Simulation summary

amorphous indium gallium zinc oxide with an atomic ratio of In:Ga:Zn = 1:2:1, In atom (bonded to 5 O; 2.94 Å from the defect) at an O vacancy holding two H (charge +2; as one H on metal and a hydroxyl; the missing O was bonded to 1 In, 1 Ga and 1 Zn; nearest metals Zn at 1.9 Å, Ga at 2.1 Å, In at 2.9 Å, Ga at 3.3 Å and Ga at 3.3 Å)
functional: HSE06 on r2SCAN geometries
remark: such values missed their lab check, which had only other elements; a learned potential made the glass
quadrupole coupling C_Q of ¹¹⁵In: 167 MHz